Compound & Case & Method & Shortest Ce–O(carboxyl) bond length [angstrom] & Longest Ce–O coordination bond length to a carboxyl donor atom [angstrom] & d_min(Ce–Namine) [angstrom] & Longest Ce–N(amine) bond length [angstrom] & Ce–O distance to the hydroxido ligand [angstrom] \\
\hline
[Ce(C10H12N2O8)(OH)]²⁻(aq) & roughly pentagonal bipyramidal, doublet, ligand bound by 2 amine N and 4 carboxyl O; ligand, in any protonation state: ethylenediaminetetraacetate & B3LYP-D4/C-PCM with no outer waters & 2.470 & 2.497 & 2.760 & 2.777 & 2.283 \\